Simulation summary

## BaPtPb₃ (No. 107)
BEEF-vdW results
remark: doubtful
average DOS within approximately ±0.2 eV of the Fermi level: 0.421 states/eV per atom

## Fe2Co2Al (R-3m)
DFT-r2SCAN results
average DOS within approximately ±0.2 eV of the Fermi level: 0.423 states/eV per atom
spin polarisation near the Fermi level: -26.58 %
G_H: 107.3 GPa
isotropic Young's modulus in the Voigt–Reuss–Hill (VRH) scheme: 267.0 GPa
elastic stiffness constant C11: 349.2 GPa
elastic stiffness constant C12: 95.34 GPa

## MoSiC₂ (No. 115), pressure: 5 GPa
AM05 results
average DOS within approximately ±0.2 eV of the Fermi level: 0.662 states/eV per atom
average band velocity magnitude at E_F: 3.987 10⁵ m/s

## Y₂CoNi₄Si₃ (No. 115), -1% strain applied along the [100] axis
SOGGA results
average DOS within approximately ±0.2 eV of the Fermi level: 0.822 states/eV per atom
spin polarisation near the Fermi level: -21.22 %
largest atomic spin magnetic moment: 1.482 μB
total energy per atom referenced to zero strain: 0.832 meV/atom
σ (uniaxial, tension positive): -1.432 GPa